DFT results

| Formula | Symmetry | System | Method | Bulk modulus B0 [GPa] |
|---|---|---|---|---|
| PdNi3Nb8 | C2/m | - | MACE-MPA-0 (machine-learned potential) | 187 |
| Ni3Co7 | C2/m | - | MACE-MPA-0 (machine-learned potential) | 219 |
| AlCo2Sc2 | Immm | - | r²SCAN | 123 |
| Ag4Pd4La3 | Immm | - | SevenNet-0 (machine-learned potential) | 82 |
| Mg4IrCu3 | P4/mmm | - | SevenNet-0 (machine-learned potential) | 87 |
| RhRu4Ni3 | P2/m | - | r²SCAN | 281 |
| Mn4P2O9 | Pnma | - | MACE-MPA-0 (machine-learned potential) | 74 |
| Ti2W3Ta2 | R-3m | in the Ta2W3Mo2 lattice | PET-OMat-S (machine-learned potential) | 201 |
| CdInSbTe | R3m | - | LDA | 49 |
| AgRh2Ge | Fm-3m | - | vdW-DF3-opt2 | 193 |
| AlGa2P2As | I4/mmm | - | BEEF-vdW | 79 |
| Ni3Ag5 | P2/m | - | GGA-PBEsol | 147 |